DFT results

amorphous oxide of In and Zn in the atomic ratio 2:1, Zn atom (bonded to 4 O; to 5 O without the defect; 2.41 Å from the defect) at an O vacancy holding two H (charge +2; as one H on metal and a hydroxyl; the missing O was bonded to 3 In and 1 Zn; nearest metals In at 2.1 Å, In at 2.1 Å, In at 2.6 Å, Zn at 2.9 Å and In at 3.2 Å) by DFT-r2SCAN (remark: not checked against measurements; a learned potential made the glass; without the cell's charged background, about 0.2 eV higher per unit of positive charge; with the core hole its sign may differ) => initial-state Zn 1s core-level shift (CLS) from the mean Zn binding energy in the defect-free film 0.16 eV, Zn 1s binding energy shift in the initial-state approximation, relative to the same atom without the defect 0.41 eV